DFT results

| crystal | space group | functional | result |
|---|---|---|---|
| Li2HgO2 | I4/mmm | r2SCAN+rVV10 | theoretical density 7.22 g/cm3; formation energy with respect to competing phases 100 meV per atom; cohesive energy (E_coh) 3.32 eV/atom |
| In3Te (indium telluride) | Pm-3m | r2SCAN+rVV10 | theoretical density 6.81 g/cm3; formation energy with respect to competing phases 152 meV per atom; cohesive energy (E_coh) 2.68 eV/atom; DOS at EF 0.48 per eV per atom |
| Ti-Ta compound TiTa2 | P-3m1 | r2SCAN | theoretical density 12.82 g/cm3; cohesive energy (E_coh) 6.81 eV/atom; DOS at EF 1.303 per eV per atom |
| tetragonal yttrium oxychloride | - | r2SCAN | theoretical density 4.59 g/cm3; formation energy with respect to competing phases 17 meV per atom; cohesive energy (E_coh) 6.18 eV/atom |
| BeAl2S4 (beryllium aluminum sulfide) | I-4 | r2SCAN | theoretical density 2.37 g/cm3; formation energy with respect to competing phases 8 meV per atom; cohesive energy (E_coh) 4.50 eV/atom |
| Zr3Si (zirconium silicide) | Pnma | r2SCAN | theoretical density 5.99 g/cm3; formation energy with respect to competing phases 69 meV per atom; cohesive energy (E_coh) 5.99 eV/atom; DOS at EF 0.83 per eV per atom |
| AlZrTe (aluminum zirconium telluride) | P4/nmm | r2SCAN | theoretical density 6.06 g/cm3; formation energy with respect to competing phases 153 meV per atom; cohesive energy (E_coh) 4.53 eV/atom; DOS at EF 0.44 per eV per atom |
| Zr2SeS2 | C2/m | PBEsol | theoretical density 5.26 g/cm3; DOS at EF 0.43 per eV per atom |